Simulation summary

r2SCAN meta-GGA predicts that a Ga atom (bonded to 4 O; 3.68 Å from the defect) at an O vacancy (charge +2; the missing O was bonded to 2 Ga and 1 Zn; nearest metals Ga at 2.0 Å, Ga at 2.1 Å, Zn at 2.1 Å, Ga at 2.2 Å and Ga at 3.2 Å) in amorphous gallium-zinc oxide (1:1 Ga:Zn) (remark: not checked against measurements; a learned potential made the glass; includes a lasting rearrangement of the glass; without the cell's charged background, about 0.2 eV higher per unit of positive charge; with the core hole its sign may differ) has an initial-state Ga 1s binding-energy shift (relative to its element's mean in the defect-free film) of 0.10 eV and an initial-state Ga 1s binding-energy shift (relative to the same atom without the defect) of 0.50 eV.